First-principles data

Crystal; Symmetry; Theory; Result
ScZrS₃; P2₁/m; r2SCAN; "ε2^inter(0.5 eV) 9.8; ε2^inter(0.75 eV) 17; ε2^inter(1 eV) 7.8; ε2^inter(1.25 eV) 5.1; ε2^inter(1.5 eV) 2.4; ε2^inter(2 eV) 1.3"
BaLaAg2Sb2; P-3m1; r2SCAN+rVV10; "ε2^inter(0.5 eV) 5.8; ε2^inter(0.75 eV) 6.8; ε2^inter(1 eV) 1.5; ε2^inter(1.25 eV) 4.4; ε2^inter(1.5 eV) 9.0; ε2^inter(2 eV) 20"
LaIn; P4/mmm; r2SCAN; "ε2^inter(3 eV) 9.1; ε2^inter(5 eV) 7.3"
Sr₂Pt₆GaB; R-3m; r2SCAN; "ε2^inter(0.5 eV) 33; ε2^inter(0.75 eV) 17; ε2^inter(1 eV) 16; ε2^inter(1.25 eV) 26; ε2^inter(1.5 eV) 30; ε2^inter(2 eV) 22"
CaPd₂In₂; P4/nmm; r2SCAN; "ε2^inter(0.5 eV) 94; ε2^inter(0.75 eV) 67; ε2^inter(1 eV) 34; ε2^inter(1.25 eV) 18; ε2^inter(1.5 eV) 14; ε2^inter(2 eV) 9.6"
HfZn₂; P6₃/mmc; r2SCAN; "ε2^inter(3 eV) 13; ε2^inter(5 eV) 13"
MgCuSi; P4/nmm; r2SCAN; "ε2^inter(3 eV) 25; ε2^inter(5 eV) 6.4"
Sc₄MgCu; P4/mmm; r2SCAN; "ε2^inter(0.5 eV) 72; ε2^inter(0.75 eV) 45; ε2^inter(1 eV) 28; ε2^inter(1.25 eV) 23; ε2^inter(1.5 eV) 18; ε2^inter(2 eV) 16"